When an O vacancy with added 2 H near the interface of amorphous HfO2 on amorphous InGa3Zn2O8 (0.7 Å into the amorphous InGa3Zn2O8 from interface 1) is calculated with HISS (remark: one site in one model; a nearby site is lower; a lower state of another sort isn't counted; a lower structure may be missing; the passivant doesn't stay bonded at the defect; not checked against measurements), the E$_{bind}$(2 H) referenced to free atoms, positive for binding, q = +2 for both initial and final states is 5.31 eV.

We ran DFT-r2SCAN on an O vacancy with added 2 H near the interface of amorphous La2O3 on amorphous SiO2 (1.8 Å into the amorphous La2O3 from interface 1) (remark: one site in one model; a nearby site is lower; a lower state of another sort isn't counted; includes a wider rearrangement of the stack; not checked against measurements) and found that its E$_{bind}$(2 H) referenced to free atoms, positive for binding, q = +1 for both initial and final states is 5.61 eV.

When an N vacancy decorated with 2 H atoms in the interfacial region of Si$_3$N$_4$ on Si(001) (2.1 Å into the amorphous Si3N4 from interface 1) is calculated with DFT-r2SCAN (remark: one site in one model; includes a wider rearrangement of the stack; the defect moves or rebonds away from this site; not checked against measurements), the E$_{bind}$(2 H) referenced to free atoms, positive for binding, q = -1 for both initial and final states is 7.55 eV.

When V_O with 2 added H near the a-HfO$_2$/a-SiO$_2$ interface (5.5 Å into the amorphous HfO2 from interface 1) is calculated with DFT-HSE06 (remark: one site in one model; a lower structure may be missing; not checked against measurements), the E$_{bind}$(2 H) referenced to free atoms, positive for binding, q = +2 for both initial and final states is 5.64 eV.